Simulation summary

PET-OMAD-S (machine-learned potential) predicts that InAuPd2 in P4/mmm, no. 123 (remark: without LO-TO splitting) has a highest-frequency Γ mode without LO–TO splitting of 185 cm-1.